DFT results

aqueous conversion of [Cu(C2H6O7P2)(H2O)]⁻ (distorted T-shaped, singlet, ligand bound by 2 phosphoryl O, protonated at alcohol O and phosphoryl O ×2) to [Cu(C2H6O7P2)(H2O)2]⁻ (T-shaped, singlet, ligand bound by 1 phosphoryl O, protonated at alcohol O and phosphoryl O ×2), balanced by liquid water; ligand, in any protonation state: 1-hydroxyethane-1,1-diphosphonate by PBE0-D3(BJ)/SMD//B3LYP-D4 with no outer waters (remark: not checked against measurements) → ΔG°(25 °C) 11.3 kJ mol⁻¹